Simulation summary

Q: What does r2SCAN+rVV10 give for (dimethylamino)trimethylsilane adsorbed on fluorine-functionalized amorphous SiO<sub>2</sub> at a coverage of 4.1 F/nm² (1.45 nm² periodic slab model) (remark: not checked against measurements; one patch of a glass that a learned potential made; the slab has a lower form)?
A: The non-dissociative adsorption energy (negative if bound) is -0.66 eV.